First-principles data

CdSnZn2Te4 (I-4), under uniaxial strain of +0.75% in the [001] direction; DFT-HSE06; softest optical mode frequency at q = 0 (negative if unstable): 31.58 cm⁻¹
LaYMn2Co2Sb4 (C222); DFT-PBEsol; softest optical mode frequency at q = 0 (negative if unstable): -40.59 cm⁻¹
MgTi2Cr (P4/mmm), lattice fixed to that of MgTi2Mo; DFT-HSE06; softest optical mode frequency at q = 0 (negative if unstable): 110.9 cm⁻¹
In3AlAs2Sb2 (P3m1), under uniaxial strain of -2% in the [0001] direction; PET-OMAD-S (machine-learned potential); softest optical mode frequency at q = 0 (negative if unstable): 25.68 cm⁻¹
CrMn2Ru (Fm-3m), lattice fixed to that of CrMn2Ni; MACE-MPA-0 (machine-learned potential); softest optical mode frequency at q = 0 (negative if unstable): 183.9 cm⁻¹
NaSbSe2 (R-3m), (11-20) in-plane biaxial strain of -0.75%; Hartree-Fock; softest optical mode frequency at q = 0 (negative if unstable): -151.8 cm⁻¹
AgZnIn (F-43m); DFT-r2SCAN; softest optical mode frequency at q = 0 (negative if unstable): 106.1 cm⁻¹; λ: 0.783; electron mean free path λ (300 K): 8.125 nm
MoNiGe (Pnma); MACE-MPA-0 (machine-learned potential); softest optical mode frequency at q = 0 (negative if unstable): 81.71 cm⁻¹
Y2CuZnAs2O2 (P-4m2), (110) in-plane biaxial strain of +1.6%; DFT-r2SCAN; softest optical mode frequency at q = 0 (negative if unstable): 46.29 cm⁻¹
ordered Ga0.5In0.5Bi (R3m); DFT-r2SCAN; softest optical mode frequency at q = 0 (negative if unstable): 26.95 cm⁻¹
ZnGaAlSe3Te (P1); DFT-PBEsol; softest optical mode frequency at q = 0 (negative if unstable): 70.29 cm⁻¹; average electronic part of the relative permittivity: 7.923; isotropically averaged refractive index n(λ → ∞): 2.815
BaSrSe2O8 (R-3); r2SCAN+D3(BJ); softest optical mode frequency at q = 0 (negative if unstable): 65.85 cm⁻¹; average electronic part of the relative permittivity: 2.834; isotropically averaged refractive index n(λ → ∞): 1.683; ne − no: -0.037